Simulation summary

When a vacancy–vacancy defect pair (Vac_Si–Vac_Ge) in zinc-blende Si₀.₅Ge₀.₅ (an ordered alloy, charge -2, spin 1, about Cs symmetry, nucleus: Si with 3 Ge at 2.47 to 2.62 Å and 2 Si at 2.77 to 2.79 Å, 4.33 Å from the atom with the most spin) is calculated with r2SCAN on HSE06 geometries, the Voronoi atomic spin population ρ is 0.028 electrons.
When the reaction Si3H8(g) → Si2H5* + SiH3* (dissociative adsorption) at the two atoms of the upper terrace's last dimer (bare Si and bare Si) on otherwise H-covered Si(001)-2×1 with rebonded SB steps (4.73 nm² cell) is calculated with RPBE//r2SCAN+rVV10 (remark: not checked against measurements), the adsorption energy of the reactant before it reacts (negative values mean binding) is 0.34 eV and the energy of the product relative to the separated reactants is -1.73 eV.
We ran PBEsol on Zn and Ti co-doped wurtzite AlN (16.7% and 16.7% of cation sites, respectively) ((0001) growth plane, 0% biaxial strain, one quasi-random Al₃₂Zn₈Ti₈N₄₈ simulation cell, free of domain walls) (remark: the same calculation in r2SCAN+rVV10 missed its lab check) and found that its piezoelectric charge constant d33,f of a clamped film, perpendicular to the film plane is 6.21 pm/V.
When MoI₄(a) → MoI₃(a) + I(a) on the Si-terminated (112) face of the tetragonal polymorph of MoSi₂ is calculated with RPBE//rev-vdW-DF2 (remark: it probably has a faster way to split; no saddle, as the path falls straight to the products; further bonds break past the saddle), the peak energy of the proposed reaction pathway with respect to the adsorbed reactant is 0.06 eV and the maximum energy along the proposed reaction path, relative to the gas-phase reactant is -1.60 eV.
When a Zn atom (bonded to 4 O; 3.81 Å from the defect) at an O vacancy (charge +2; the missing O was bonded to 2 Ga and 1 Zn; nearest metals Zn at 2.6 Å, Ga at 3.0 Å, Zn at 3.1 Å, Ga at 3.1 Å and In at 3.1 Å) in amorphous In-Ga-Zn oxide (In:Ga:Zn = 1:1:4) is calculated with LAK on r2SCAN geometries (remark: such values missed their lab check; a learned potential made the glass; includes a lasting rearrangement of the glass), the C_Q (e²qQ/h) of ⁶⁷Zn is 18.5 MHz.
We ran HSE06 (relaxed in HSE06) on low-density amorphous InGaZnO₄ (5.24 g/cm³) with one O atom replaced by N (on a host O site, original nearest neighbours Ga (1.80 Å), Ga (1.87 Å) and Zn (1.95 Å)) (remark: a learned potential made the glass; not checked against measurements, and a related check on crystals missed; the RPA puts such levels lower in energy; one site in one model) and found that its Ec − ε(+1/−1) is 1.04 eV.
When the gas-phase dissociative electron attachment e⁻ + SiCl2(OMe2) → SiCl2⁻ + Me2O is calculated with CCSD(T)//ωB97X-D3(BJ) (remark: not checked against measurements), the 0 K thermochemical threshold energy is -0.50 eV.
When the bond scission of adsorbed CH₂CHC(O)CHCCC that gives CH₂CC(O)CHCCC* and H* on iridium (211) is calculated with RPBE//rev-vdW-DF2 (remark: the barrier may be far too high, as the path may not begin at the reactant's lowest pose), the Ea from the adsorbed reactant is 0.58 eV.
When P-site N (N_P) in zinc-blende indium(III) phosphide (F-43m, No. 216) (charge 0, atom: P with 4 In at 2.55 to 2.59 Å, 4.1 Å from the defect) is calculated with r2SCAN ΔSCF (remark: such values missed their lab check, which had only other elements; one k-point can split like atoms by about 0.3 eV), the P 2p core-level shift relative to the perfect crystal is -0.01 eV, the P 2p BE shift due to initial-state effects, relative to the perfect lattice is 0.00 eV and the final-state term of the P 2p CLS (referenced to the defect-free bulk) is -0.01 eV.
We ran HSE06 on r2SCAN geometries on an O vacancy holding two H (charge +1; as two H on metals; the missing O was bonded to 3 In and 1 Zn; nearest metals In at 2.0 Å, Zn at 2.1 Å, In at 2.3 Å, In at 2.5 Å and Zn at 3.6 Å) in amorphous InGaZnO_x (In/Ga/Zn molar ratio 2/1/2) (remark: not checked against measurements; a learned potential made the glass; the structure isn't a minimum in HSE06; this form is never the stable one in HSE06) and found that its standard deviation σ of the entire In, Ga and H hyperfine pattern in ESR is 32.9 mT, its standard deviation σ of the entire In, Ga and H hyperfine pattern in ESR after removing the nucleus with the largest contribution is 19.1 mT and its spin-density participation ratio normalised to a cell of about 160 atoms is 0.040.
We ran ωB97X-D3(BJ) on the reactant complex of the gas-phase silylation NiCl2 + Si2H6 → Ni(SiH3)Cl + SiH3Cl (triplet) and found that its relative entropy at 298 K and 1 bar (vs. separated reactants) is -143.6 J/(mol K), its d(Ni–H) of the additional bond between the reactants is 1.84 angstrom, its MBO(Ni–H) for the additional bond between reactants 1 and 2 is 0.25, its d(Ni–Si) of the additional bond between the reactants is 2.69 angstrom, its MBO(Ni–Si) for the additional bond between reactants 1 and 2 is 0.25 and its net Hirshfeld charge on the first reactant moiety is -0.26 e.
When an interstitial O2 molecule in amorphous Ga2O3 (at a site beside a void where it rests at charge 0 as a triplet O2 molecule, with O bonded to no metal, and O bonded to no metal, Fermi level at the conduction band minimum, against O2 gas) is calculated with HISS (remark: a learned potential made the glass; not checked against measurements, and a related check on crystals missed; without dispersion; one site in one model), the formation energy in charge state 0 is 1.32 eV, the formation energy in charge state -1 is -0.13 eV and the formation energy in charge state -2 is -1.61 eV.
We ran r²SCAN on an In atom (bonded to 6 O at 2.03 to 2.47 Å) in amorphous InGaZnO_x (In/Ga/Zn molar ratio 5/1/6) (sample 4, generated by quenching, no defect introduced) (remark: such values missed their lab check, which had only other elements; a learned potential made the glass) and found that its C_Q(¹¹⁵In) is -328 MHz and its asymmetry parameter η of the electric field gradient tensor is 0.04.
We ran PBEsol ΔSCF on r2SCAN+rVV10 geometries on a surface F atom (bonded to Al; level with the adsorbate-free surface's top heavy atom; one of 3 alike) beside intact adsorbed HfCl4 on AlN(0001) with 0.75 F per top-layer Al atom (adsorbed at a surface density of 1.00 × 10¹⁴ per cm²) (remark: its lab check passed, but had no case like this; the slab has an unscreened polarization field; the slab's own field lowers the top's lines by roughly 0.55 eV against the substrate's; a bond of the surface opens) and found that its binding energy Eb of the fluorine 1s level with respect to the vacuum level of the surface without adsorbates (calibrated to one measured line) is 690.16 eV.
We ran r2SCAN+rVV10 on adsorbed C₂H₂ on clean NiAl(110) (undissociated, 1.08 molecules/nm²) (remark: this method missed its lab check) and found that its electronic adsorption energy ΔE_ads, exothermic negative is -2.40 eV.
We ran r²SCAN on the He–vacancy complex in metallic rhodium (Fm-3m, No. 225) (He coordinated by 12 Rh) (remark: rough, from a coarse k-mesh) and found that its relaxation volume ΔV_rel is -1.8 Å3.
When gaseous MoF2Cl⁻ (quintet, anion of: chlorodifluoromolybdenum) is calculated with ωB97M-V//ωB97X-D3(BJ), the electronic energy of the S = 1 state relative to the S = 2 state is 0.32 eV.
We ran r²SCAN on H interstitial in amorphous In-Ga-O (In:Ga = 3:1) (structure 5, 180 atoms per cell, EF = EC, μ = ½E(H₂)) (remark: a learned potential made the glass; not checked against measurements) and found that its site-minimum formation energy, charge +1 is -1.64 eV and its most-stable-site formation energy (charge -1, only hydridic H counted at -1) is 1.18 eV.
We ran CCSD(T)//ωB97X-D3(BJ) on the gas-phase ion-pair formation e⁻ + GeHBr → GeH⁺ + Br⁻ + e⁻ (remark: not checked against measurements) and found that its 0 K thermochemical threshold energy is 7.90 eV.
When N-site C (C_N) in β-trisilicon tetranitride (P6₃/m, No. 176) (Wyckoff position 2c, coordinated by 3 Si at an average distance of 1.73 Å) is calculated with HSE06 (remark: the host's gap may be too narrow; not checked against measurements), the ε(+1/0) − Ev is 1.12 eV, the Ec − ε(+1/0) is 4.64 eV, the ε(0/−1) − Ev is 2.46 eV and the Ec − ε(0/−1) is 3.31 eV.
We ran r2SCAN+rVV10 on the band of the C-C stretch of CH bonded to two C and Ru (mixed with the bend of CH bonded to two C and Ru; the higher in wavenumber of 2 such; one mode per cell) at the reacting site after the step O-H* + Ru(EtCp)(dmpd) → O-Ru(EtCp)* + Hdmpd (dmpd = 2,4-dimethylpentadienyl) on Q³ α-cristobalite SiO₂(101) surface (4.9 SiOH nm⁻²) (computational cell 1.6 nm² in area) (remark: the product may have lower forms) and found that its average bond length for the stretching mode is 1.438 angstrom, its longitudinal Cartesian force constant between the bonded atoms is 26.7 eV/Å² and its participation of the named motion in the band is 27 %.
We ran r2SCAN-D4/SMD//B3LYP-D4 on the aqueous cleavage of the Ge-Ge bond of GeH3-GeH3 (a cluster model of germanium) by HF2⁻ (3 further explicit waters, etchant at 1 mol/L, an alternative to the lowest path found, direct path with no adduct) (remark: this method missed its lab check; rough, as a constrained structure stands in for a saddle; ωB97M-V's barriers for Ge and SiGe are far above those from measured etch rates) and found that its largest free energy barrier at 25 °C measured from the reactants or any preceding minimum is 149.5 kJ/mol.
When the bond scission of adsorbed Al(CH₃)F₂ that gives Al(CH₃)F* and F* on molybdenum (110) is calculated with rev-vdW-DF2 (remark: this method missed its lab check), the Ea from the adsorbed reactant is 0.56 eV and the saddle-point energy with respect to the gaseous reactant is -1.24 eV.
We ran r²SCAN on O segregant at the N-terminated Rh(111)/TiN(111) coincidence interface (1.00 nm² of interface per solute atom, surface cell ratio 16:13, relative rotation 13.9°, residual TiN strain -0.4% / -0.4%) (remark: this method missed its lab check; an idealized interface, with no sites tried inside the TiN; the host has moments that may be an artifact) and found that its solute-induced change in the work of separation per solute atom in the Rice-Wang model, solute on the TiN side after fracture (negative = embrittling) is -0.63 eV and its ΔW_sep/A, solute on the TiN fracture surface is -0.10 J/m^2.